A Zn atom (bonded to 5 O; to 4 O without the defect; 2.41 Å from the defect) at interstitial H (charge -1; as a hydroxyl; nearest metals Zn at 2.4 Å, Ga at 2.5 Å, In at 2.5 Å, In at 2.8 Å and Ga at 3.2 Å) in amorphous InGaZnO4 of low density (5.53 g/cm³) was studied in LAK on r2SCAN geometries (remark: such values missed their lab check; a learned potential made the glass; metals trap two of the electrons, and in HSE06 such forms are almost never as stable as charge +1; includes a lasting rearrangement of the glass), where its quadrupole coupling C_Q of ⁶⁷Zn equals -18.2 MHz.